Relaxed structures from a DFT study of one NO molecule in porous organosilicate glass (SiCOH) with two methyl groups to three Si (modelled as Si27C18O45H54)

They can include metastable forms, forms that only their symmetry keeps from distorting, and reference structures, such as a clean host or a free molecule. Many lattices were held, and may come from another functional. Learned potentials proposed many of the starting structures, and made any amorphous part.

A cell of the film with one added NO (18 C, 54 H, 1 N, 46 O and 27 Si atoms, net moment 1 μB), relaxed in r2SCAN+rVV10:
146
Lattice="13.3844 -0.1208 0.0651 -0.1024 13.5384 -0.6705 0.1121 -0.6492 11.4552" pbc="T T T"
O 5.451 8.035 -0.176
C 0.892 7.924 0.188
C 7.53 11.952 0.199
O 10.36 12.146 0.191
O 6.124 4.778 0.315
H 11.309 5.255 0.311
H 0.477 6.913 0.257
H 2.731 0.237 0.377
H 7.543 10.871 0.369
Si 8.515 2.013 0.522
H 0.113 8.642 0.464
Si 11.823 11.524 0.515
H 1.852 12.39 0.47
N 4.628 7.767 0.602
H 6.614 12.354 0.644
C 2.617 13.159 0.612
H 3.589 12.662 0.682
O 12.238 1.333 0.775
O 5.072 1.616 0.862
H 1.704 7.992 0.915
Si 9.026 12.732 0.931
O 9.112 0.814 1.42
O 11.713 10.182 1.399
O 12.687 12.625 1.354
O 7.891 3.163 1.475
H 1.771 10.47 1.54
Si 6.715 4.274 1.747
H 8.211 6.158 2.142
Si 12.746 0.715 2.176
H 2.831 9.235 2.22
Si 4.976 2.008 2.439
C 2.304 10.166 2.445
O 0.845 1.376 2.464
H 11.059 7.356 2.465
H 9.597 8.352 2.514
O 9.112 12.389 2.512
O 5.516 3.542 2.59
Si 2.31 0.704 2.71
C 7.391 5.688 2.694
H 3.056 10.932 2.658
O 3.412 1.899 2.873
H 6.62 6.444 2.868
C 10.562 8.173 3
Si 11.578 9.704 2.957
H 7.051 0.877 3.151
O 11.712 1.155 3.334
H 5.634 -0.148 3.462
C 6.006 0.882 3.477
O 13.06 9.418 3.54
H 7.779 5.363 3.664
O 10.875 10.897 3.811
Si 1.179 9.974 3.896
H 2.028 5.368 4.012
H 10.368 7.842 4.024
Si 9.723 12.035 3.976
O 2.245 -0.104 4.13
H 4.716 8.325 4.132
H 5.991 1.228 4.516
H 3.496 4.524 4.517
H 4.645 10.024 4.623
Si 1.12 12.968 4.632
H 7.907 10.552 4.713
O 1.123 11.364 4.74
H 1.906 3.795 4.794
C 2.46 4.738 4.798
Si 11.8 0.756 4.921
O 1.752 8.83 4.899
C 4.609 8.995 4.992
O 13.119 -0.177 5.059
C 8.384 11.461 5.094
H 7.612 12.23 5.19
O 10.505 -0.163 5.281
H 12.251 7.587 5.545
H 12.687 2.912 5.629
H 5.474 8.84 5.646
H 3.452 2.46 5.744
Si 3.037 8.612 5.876
C 11.908 2.234 5.995
H 10.97 2.795 6.04
H 4.187 11.985 5.991
H 4.452 1.065 6.138
H 8.777 11.249 6.093
O 3.061 7.065 6.337
Si 2.326 5.617 6.402
H 5.601 12.947 6.468
C 3.847 1.866 6.571
C 12.331 7.929 6.58
H 12.945 8.834 6.581
O 1.691 0.02 6.718
O 0.751 5.822 6.759
C 4.915 12.158 6.79
H 11.328 8.187 6.935
H 5.496 11.239 6.917
H 12.184 1.948 7.015
H 4.494 2.509 7.175
O 2.873 9.545 7.19
H 11.759 11.989 7.187
H 9.74 0.78 7.41
Si 2.512 1.114 7.587
O 3.069 4.807 7.614
Si 13.057 6.613 7.636
H 11.233 10.396 7.757
O 1.442 2.215 8.132
O 11.843 5.642 8.145
C 11.534 11.396 8.08
H 8.355 1.555 8.208
H 7.441 3.946 8.188
C 9.268 0.974 8.377
O 0.842 10.713 8.375
Si 4.091 12.621 8.374
Si 2.342 10.144 8.588
H 10.687 11.859 8.596
H 8.965 0.013 8.806
O 3.142 0.311 8.857
O 0.432 7.376 8.864
O 10.743 3.349 8.953
O 3.339 11.338 9.03
C 7.514 4.262 9.234
Si 3.283 4.986 9.211
H 7.637 5.351 9.239
Si 12.994 11.314 9.193
Si 11.797 4.534 9.333
O 13.296 3.907 9.407
Si 10.395 1.865 9.52
Si 1.136 3.001 9.517
O 4.822 4.783 9.622
O 0.092 12.921 9.599
O 11.804 1.063 9.684
H 8.417 3.829 9.663
O 2.817 6.46 9.651
O 2.314 9.016 9.747
Si 1.638 7.544 9.945
O 5.569 2.26 10.018
O 2.43 3.843 9.987
O 5.325 -0.406 10.093
Si 6.005 3.834 10.184
O 12.654 10.495 10.574
H 7.585 11.479 10.576
Si 12.971 0.697 10.739
O 0.769 1.918 10.657
Si 5.86 0.898 10.858
C 11.27 5.294 10.927
H 10.2 5.525 10.878
O 7.465 0.74 11.028
O 9.744 2.019 11.013
H 11.803 6.226 11.134

A cell of the film with one added NO (18 C, 54 H, 1 N, 46 O and 27 Si atoms, net moment 1 μB), relaxed in r2SCAN+rVV10:
146
Lattice="13.3844 -0.1208 0.0651 -0.1024 13.5384 -0.6705 0.1121 -0.6492 11.4552" pbc="T T T"
H 0.443 6.931 0.247
C 0.866 7.94 0.19
C 7.509 11.958 0.191
O 10.339 12.144 0.208
H 11.235 5.269 0.317
H 2.716 0.227 0.405
O 6.081 4.786 0.369
H 7.512 10.877 0.362
Si 8.493 2.018 0.535
H 0.092 8.662 0.467
Si 11.803 11.519 0.518
H 1.843 12.376 0.494
H 6.589 12.367 0.622
C 2.604 13.146 0.638
H 3.579 12.653 0.707
O 12.222 1.341 0.803
O 5.066 1.601 0.899
H 1.675 7.994 0.921
Si 9 12.732 0.939
O 9.089 0.815 1.428
O 11.702 10.173 1.397
O 12.673 12.615 1.356
O 7.869 3.163 1.492
N 0.565 4.562 1.469
H 1.761 10.463 1.551
Si 6.691 4.266 1.787
Si 12.729 0.702 2.195
O 13.044 4.146 2.208
H 8.194 6.143 2.201
H 2.827 9.236 2.24
O 0.829 1.361 2.485
Si 4.962 1.99 2.476
H 11.096 7.335 2.468
H 9.616 8.303 2.493
C 2.294 10.166 2.458
O 9.076 12.386 2.52
O 5.502 3.522 2.635
Si 2.294 0.689 2.737
C 7.374 5.668 2.748
H 3.043 10.936 2.668
O 3.395 1.884 2.903
H 6.606 6.424 2.939
C 10.578 8.144 2.992
Si 11.566 9.694 2.956
H 7.032 0.852 3.189
O 11.694 1.13 3.356
H 5.613 -0.174 3.488
C 5.986 0.857 3.512
O 13.049 9.429 3.548
H 7.765 5.327 3.712
O 10.838 10.876 3.802
Si 1.171 9.969 3.909
H 2.059 5.424 4.027
H 10.376 7.814 4.015
Si 9.69 12.017 3.979
O 2.222 -0.115 4.159
H 4.731 8.342 4.167
H 3.496 4.533 4.539
H 5.969 1.193 4.554
H 4.639 10.038 4.663
H 7.866 10.537 4.705
Si 1.097 12.952 4.659
H 1.884 3.838 4.771
C 2.462 4.767 4.807
O 1.126 11.347 4.773
Si 11.778 0.724 4.941
O 1.744 8.811 4.898
C 4.603 9.007 5.027
O 13.088 -0.224 5.073
C 8.35 11.439 5.094
H 7.583 12.212 5.201
O 10.477 -0.189 5.294
H 12.235 7.575 5.542
H 12.679 2.872 5.644
H 5.456 8.857 5.697
H 3.39 2.477 5.764
Si 3.022 8.617 5.891
C 11.899 2.199 6.018
H 4.167 11.998 6.007
H 4.388 1.074 6.131
H 10.966 2.766 6.067
H 8.745 11.214 6.09
Si 2.318 5.625 6.423
O 3.05 7.076 6.37
H 5.569 12.982 6.479
C 3.794 1.875 6.58
C 12.316 7.925 6.575
H 12.933 8.827 6.57
O 1.646 0.022 6.744
O 0.741 5.823 6.774
C 4.895 12.183 6.804
H 11.314 8.188 6.929
H 5.489 11.273 6.93
H 12.182 1.913 7.036
H 4.452 2.51 7.18
O 2.841 9.566 7.19
H 11.742 12.03 7.197
H 9.734 0.786 7.428
Si 2.469 1.12 7.607
O 3.06 4.81 7.632
Si 13.04 6.615 7.641
H 11.228 10.424 7.741
C 11.518 11.422 8.081
H 8.345 1.561 8.217
O 1.4 2.216 8.163
O 11.826 5.646 8.152
H 7.457 3.939 8.265
C 9.256 0.98 8.392
O 0.821 10.736 8.38
Si 4.067 12.637 8.389
Si 2.318 10.16 8.592
H 10.664 11.871 8.597
H 8.95 0.02 8.82
O 3.112 0.322 8.874
O 0.406 7.39 8.868
O 10.725 3.358 8.97
O 3.32 11.348 9.039
Si 3.268 4.996 9.231
Si 12.972 11.331 9.2
C 7.503 4.262 9.309
Si 11.774 4.547 9.349
H 7.631 5.351 9.31
O 13.274 3.924 9.438
Si 10.377 1.875 9.538
Si 1.111 3.015 9.544
O 0.073 12.933 9.622
O 11.787 1.075 9.708
O 4.805 4.799 9.65
O 2.789 6.47 9.656
O 2.288 9.029 9.749
H 8.395 3.829 9.763
Si 1.614 7.556 9.946
O 2.414 3.848 9.999
O 5.297 -0.392 10.112
O 5.529 2.275 10.065
Si 5.974 3.847 10.235
O 12.625 10.499 10.571
H 7.58 11.484 10.568
O 0.746 1.934 10.691
Si 12.951 0.707 10.764
Si 5.836 0.906 10.885
C 11.232 5.315 10.934
H 10.168 5.57 10.861
O 7.444 0.754 11.035
O 9.726 2.026 11.031
H 11.781 6.233 11.158

A cell of the film with one added NO (18 C, 54 H, 1 N, 46 O and 27 Si atoms, net moment 1 μB), relaxed in r2SCAN+rVV10:
146
Lattice="13.3844 -0.1208 0.0651 -0.1024 13.5384 -0.6705 0.1121 -0.6492 11.4552" pbc="T T T"
H 11.665 6.875 -0.287
C 0.872 7.942 0.194
C 7.508 11.945 0.196
O 10.339 12.137 0.21
H 11.227 5.262 0.327
H 0.446 6.934 0.253
H 2.713 0.242 0.396
O 6.094 4.787 0.366
H 7.512 10.864 0.368
Si 8.494 2.004 0.53
H 0.1 8.666 0.471
Si 11.804 11.514 0.52
H 1.835 12.392 0.483
H 6.59 12.353 0.63
C 2.598 13.16 0.628
H 3.571 12.665 0.697
O 12.227 1.346 0.789
O 5.067 1.604 0.895
H 1.681 7.994 0.926
Si 8.999 12.722 0.941
O 12.679 12.618 1.343
O 9.087 0.803 1.428
O 11.705 10.175 1.409
O 7.871 3.152 1.484
O 0.5 4.606 1.547
H 1.757 10.475 1.554
Si 6.701 4.262 1.783
Si 12.727 0.705 2.183
H 8.22 6.126 2.194
H 2.824 9.248 2.24
N 12.998 4.166 2.298
O 0.823 1.372 2.48
Si 4.962 1.995 2.471
H 11.088 7.339 2.485
H 9.613 8.314 2.507
C 2.292 10.177 2.459
O 9.074 12.377 2.523
O 5.508 3.526 2.63
Si 2.29 0.702 2.728
C 7.4 5.656 2.745
H 3.041 10.948 2.669
O 3.393 1.894 2.896
H 6.64 6.418 2.944
C 10.574 8.153 3.007
Si 11.568 9.699 2.968
H 7.027 0.852 3.185
O 11.684 1.128 3.338
H 5.605 -0.169 3.487
C 5.982 0.86 3.509
O 13.05 9.432 3.558
H 7.795 5.308 3.704
O 10.844 10.884 3.813
Si 1.172 9.979 3.913
H 2.072 5.425 4.031
H 10.37 7.826 4.031
Si 9.691 12.021 3.984
O 2.219 -0.105 4.149
H 4.734 8.332 4.173
H 5.966 1.199 4.55
H 3.5 4.524 4.551
Si 1.093 12.965 4.649
H 4.645 10.031 4.661
H 7.873 10.541 4.721
H 1.88 3.841 4.776
C 2.465 4.765 4.813
O 1.124 11.361 4.771
Si 11.773 0.735 4.926
O 1.748 8.824 4.902
C 4.607 9.002 5.03
O 13.085 -0.212 5.06
C 8.357 11.445 5.106
H 7.589 12.217 5.215
O 10.474 -0.177 5.288
H 12.238 7.558 5.547
H 12.67 2.892 5.608
H 3.406 2.476 5.747
H 5.46 8.853 5.7
Si 3.025 8.619 5.895
C 11.895 2.218 5.992
H 10.958 2.781 6.042
H 4.157 11.997 6.004
H 4.395 1.07 6.124
H 8.756 11.223 6.101
Si 2.321 5.622 6.429
O 3.043 7.078 6.373
H 5.563 12.976 6.477
C 3.804 1.876 6.567
C 12.318 7.912 6.579
H 12.934 8.815 6.57
O 1.642 0.041 6.732
O 0.744 5.811 6.786
C 4.884 12.181 6.803
H 11.316 8.175 6.931
H 5.475 11.269 6.933
H 12.184 1.941 7.011
H 4.465 2.51 7.166
O 2.849 9.567 7.195
H 11.725 12.01 7.2
H 9.736 0.783 7.418
Si 2.472 1.134 7.593
O 3.071 4.812 7.636
Si 13.044 6.607 7.649
H 11.211 10.405 7.747
O 1.41 2.24 8.143
C 11.504 11.403 8.085
H 8.349 1.559 8.209
O 11.83 5.639 8.164
H 7.454 3.943 8.256
C 9.259 0.976 8.383
O 0.809 10.716 8.376
Si 4.056 12.644 8.385
Si 2.313 10.16 8.593
H 10.652 11.853 8.605
H 8.952 0.015 8.809
O 3.107 0.334 8.863
O 0.41 7.388 8.874
O 10.725 3.352 8.973
O 3.3 11.361 9.037
Si 3.272 4.997 9.236
Si 12.962 11.313 9.199
C 7.507 4.264 9.301
H 7.638 5.351 9.303
Si 11.773 4.54 9.36
Si 10.38 1.865 9.532
Si 1.117 3.012 9.539
O 13.271 3.915 9.46
O 0.064 12.914 9.618
O 11.793 1.068 9.695
H 8.4 3.827 9.749
O 4.808 4.798 9.656
O 2.795 6.471 9.66
O 2.292 9.031 9.751
O 2.414 3.852 10.004
Si 1.619 7.556 9.951
O 5.286 -0.389 10.108
O 5.539 2.275 10.062
Si 5.982 3.847 10.233
O 12.62 10.482 10.572
H 7.576 11.471 10.573
Si 12.957 0.697 10.749
O 0.764 1.909 10.667
Si 5.837 0.903 10.882
C 11.227 5.309 10.943
H 10.164 5.566 10.868
O 7.443 0.739 11.032
O 9.729 2.008 11.025

A cell of the film with one added NO (18 C, 54 H, 1 N, 46 O and 27 Si atoms, net moment 1 μB), relaxed in r2SCAN+rVV10:
146
Lattice="13.3844 -0.1208 0.0651 -0.1024 13.5384 -0.6705 0.1121 -0.6492 11.4552" pbc="T T T"
C 0.938 7.866 0.19
C 7.552 11.94 0.187
O 10.379 12.152 0.202
O 6.061 4.752 0.331
H 11.353 5.205 0.313
H 0.527 6.852 0.253
H 2.744 0.235 0.372
H 7.562 10.859 0.362
Si 8.521 1.998 0.509
H 0.16 8.577 0.485
Si 11.839 11.517 0.516
H 1.875 12.382 0.462
H 6.629 12.342 0.616
C 2.637 13.153 0.604
H 3.612 12.659 0.667
O 12.256 1.315 0.773
O 5.117 1.592 0.893
H 1.757 7.927 0.909
Si 9.037 12.726 0.934
O 9.108 0.81 1.427
O 7.891 3.162 1.438
O 11.725 10.171 1.394
O 12.714 12.61 1.355
H 1.763 10.445 1.52
Si 6.71 4.26 1.742
H 8.132 6.216 2.027
Si 12.769 0.701 2.174
H 2.839 9.227 2.21
C 2.301 10.154 2.426
O 0.867 1.366 2.461
Si 5.007 1.981 2.469
H 11.045 7.35 2.452
H 9.589 8.352 2.522
O 9.115 12.38 2.515
O 5.547 3.517 2.628
H 3.045 10.93 2.633
Si 2.33 0.688 2.709
C 7.409 5.687 2.655
O 3.438 1.876 2.888
H 6.625 6.394 2.944
C 10.559 8.167 2.995
Si 11.584 9.692 2.952
H 7.078 0.855 3.188
O 11.733 1.14 3.33
H 5.662 -0.174 3.497
C 6.032 0.858 3.512
O 13.064 9.392 3.533
H 7.925 5.359 3.561
O 10.889 10.89 3.804
Si 1.183 9.956 3.882
H 1.913 5.307 4.009
H 10.374 7.832 4.02
Si 9.735 12.026 3.976
O 2.254 -0.131 4.122
H 4.757 8.326 4.146
H 3.409 4.479 4.452
H 6.016 1.203 4.551
Si 1.132 12.948 4.629
H 4.668 10.017 4.662
H 7.918 10.548 4.717
O 1.119 11.343 4.728
H 1.841 3.743 4.816
C 2.388 4.69 4.781
Si 11.814 0.75 4.92
O 1.766 8.812 4.879
C 4.628 8.982 5.013
O 13.135 -0.178 5.073
C 8.402 11.453 5.1
H 7.634 12.225 5.207
O 10.52 -0.172 5.276
H 12.675 2.922 5.613
N 6.485 4.007 5.582
H 12.232 7.583 5.567
O 5.804 4.948 5.686
H 5.478 8.819 5.684
H 3.479 2.47 5.785
Si 3.043 8.581 5.864
C 11.907 2.235 5.986
H 10.961 2.783 6.031
H 4.232 11.967 6.003
H 4.47 1.056 6.138
H 8.801 11.233 6.095
O 3.065 7.024 6.292
Si 2.31 5.587 6.38
H 5.629 12.947 6.496
C 3.869 1.848 6.594
C 12.331 7.927 6.6
H 12.959 8.823 6.59
O 1.724 -0.016 6.714
O 0.743 5.817 6.755
C 4.952 12.146 6.809
H 5.545 11.235 6.936
H 12.192 1.958 7.006
H 11.337 8.2 6.968
H 4.521 2.468 7.216
O 2.862 9.493 7.19
H 11.776 11.991 7.186
H 9.773 0.753 7.4
Si 2.53 1.081 7.591
O 3.055 4.775 7.587
Si 13.055 6.601 7.645
H 11.251 10.394 7.748
O 1.45 2.175 8.131
C 11.551 11.393 8.076
H 8.38 1.522 8.187
O 11.84 5.63 8.153
H 7.544 3.827 8.274
C 9.294 0.946 8.364
O 0.853 10.694 8.374
Si 4.106 12.591 8.386
Si 2.347 10.111 8.586
H 10.703 11.854 8.592
H 8.992 -0.016 8.792
O 3.153 0.277 8.864
O 10.753 3.329 8.95
O 0.434 7.348 8.879
O 3.356 11.297 9.021
Si 3.295 4.961 9.179
Si 13.009 11.305 9.191
C 7.546 4.202 9.302
Si 11.81 4.511 9.33
H 7.658 5.291 9.256
O 13.311 3.886 9.381
Si 10.411 1.842 9.511
Si 1.149 2.98 9.505
O 4.84 4.744 9.566
O 2.84 6.44 9.615
O 0.116 12.91 9.595
O 11.824 1.046 9.679
H 8.427 3.803 9.806
O 2.314 8.991 9.754
Si 1.657 7.509 9.94
O 5.553 2.224 10.032
O 2.444 3.824 9.968
O 5.321 -0.441 10.127
Si 5.992 3.798 10.193
O 12.662 10.489 10.571
H 7.623 11.461 10.563
Si 12.989 0.683 10.736
O 0.781 1.911 10.659
Si 5.869 0.868 10.873
C 11.303 5.253 10.939
H 10.232 5.484 10.907
O 7.478 0.72 11.009
O 9.762 1.99 11.005
H 11.839 6.183 11.149

A cell of the film with one added NO (18 C, 54 H, 1 N, 46 O and 27 Si atoms, net moment 1 μB), relaxed in r2SCAN+rVV10:
146
Lattice="13.3844 -0.1208 0.0651 -0.1024 13.5384 -0.6705 0.1121 -0.6492 11.4552" pbc="T T T"
C 0.877 7.939 0.197
C 7.533 11.958 0.181
O 10.352 12.152 0.201
H 11.314 5.252 0.306
H 0.47 6.924 0.273
H 2.685 0.266 0.355
O 6.059 4.748 0.366
H 7.539 10.878 0.358
H 1.816 12.411 0.442
Si 8.504 2.023 0.529
H 0.093 8.651 0.471
Si 11.816 11.532 0.521
H 6.605 12.364 0.596
H 3.553 12.685 0.642
C 2.579 13.181 0.584
O 12.211 1.344 0.776
O 5.04 1.648 0.848
H 1.687 8.016 0.924
Si 9.017 12.741 0.935
O 9.105 0.822 1.42
O 11.712 10.189 1.404
O 12.677 12.637 1.357
O 7.889 3.171 1.488
H 1.752 10.493 1.542
Si 6.693 4.254 1.783
Si 12.722 0.727 2.176
H 8.138 6.185 2.151
H 2.822 9.264 2.221
Si 4.948 1.981 2.436
C 2.288 10.191 2.446
O 0.818 1.395 2.462
H 11.056 7.363 2.46
H 9.59 8.352 2.52
O 9.094 12.405 2.518
H 5.446 13.278 2.604
Si 2.28 0.713 2.695
O 5.532 3.49 2.652
C 7.359 5.676 2.727
H 3.035 10.962 2.66
O 3.381 1.906 2.865
H 6.57 6.4 2.951
C 10.558 8.175 3
Si 11.567 9.711 2.962
H 6.985 0.775 3.152
O 11.692 1.158 3.34
C 5.923 0.76 3.419
O 13.048 9.431 3.551
H 7.798 5.345 3.672
O 10.853 10.901 3.81
Si 1.168 9.989 3.9
H 2.019 5.355 4.023
H 10.369 7.84 4.024
Si 9.707 12.045 3.981
O 2.222 -0.11 4.106
H 4.726 8.354 4.149
H 5.845 0.988 4.486
H 3.492 4.524 4.538
Si 1.114 12.98 4.629
H 4.647 10.047 4.659
H 7.87 10.583 4.712
O 1.111 11.376 4.75
H 1.907 3.788 4.82
C 2.455 4.735 4.815
Si 11.787 0.764 4.928
O 1.749 8.841 4.894
C 4.607 9.013 5.015
O 13.112 -0.16 5.074
N 8.312 2.098 5.133
C 8.363 11.481 5.097
H 7.605 12.264 5.199
O 10.502 -0.165 5.294
O 7.82 3.093 5.492
H 12.257 7.602 5.544
H 12.688 2.913 5.633
H 3.488 2.45 5.741
H 5.463 8.852 5.678
Si 3.027 8.623 5.881
C 11.898 2.247 5.997
H 10.969 2.823 6.033
H 4.191 12.001 5.99
H 8.754 11.257 6.095
H 4.513 1.098 6.216
O 3.049 7.075 6.336
Si 2.316 5.626 6.413
H 5.612 12.947 6.485
C 3.869 1.894 6.6
C 12.326 7.942 6.581
H 12.94 8.847 6.589
O 1.715 0.04 6.7
O 0.741 5.832 6.766
C 4.915 12.162 6.796
H 11.319 8.198 6.926
H 5.487 11.238 6.922
H 12.164 1.964 7.02
H 4.476 2.572 7.206
O 2.851 9.552 7.194
H 11.735 11.983 7.188
H 9.702 0.814 7.402
Si 2.519 1.129 7.589
O 3.06 4.824 7.628
Si 13.044 6.623 7.638
H 11.215 10.393 7.772
O 1.438 2.219 8.133
O 11.824 5.654 8.141
C 11.515 11.396 8.087
H 8.319 1.57 8.226
H 7.492 3.991 8.278
C 9.239 0.994 8.377
O 0.83 10.733 8.377
Si 4.085 12.626 8.377
Si 2.326 10.156 8.592
H 10.668 11.863 8.601
H 8.946 0.025 8.795
O 3.135 0.315 8.86
O 10.722 3.362 8.949
O 0.411 7.382 8.874
O 3.332 11.343 9.033
Si 3.27 5 9.227
Si 12.977 11.326 9.197
C 7.52 4.297 9.328
Si 11.783 4.542 9.325
H 7.637 5.387 9.349
O 13.28 3.912 9.384
Si 10.371 1.879 9.519
Si 1.12 3.01 9.512
O 4.807 4.793 9.642
O 0.068 12.936 9.6
O 11.778 1.073 9.681
O 2.8 6.474 9.662
H 8.408 3.863 9.789
O 2.289 9.03 9.753
O 5.564 2.271 10.005
O 2.409 3.854 9.992
Si 1.619 7.554 9.951
O 5.318 -0.399 10.095
Si 5.982 3.845 10.22
O 12.647 10.505 10.579
H 7.618 11.477 10.556
Si 12.944 0.71 10.738
O 0.74 1.933 10.655
Si 5.846 0.913 10.853
C 11.27 5.296 10.927
H 10.199 5.528 10.889
O 7.448 0.753 11.041
O 9.727 2.032 11.014
H 11.806 6.225 11.135
